Computed values

Within RPBE, Mg at the Σ3 (111)[1-10] symmetric tilt grain boundary in fcc Al (one solute atom per 0.83 nm²) (remark: only its sign in r2SCAN was checked against measurements) is found to have an effect of solute on work of separation, per solute atom, Rice-Wang (positive = cohesion-enhancing, negative = embrittling), ground-state solute site on either fracture surface of -0.25 eV.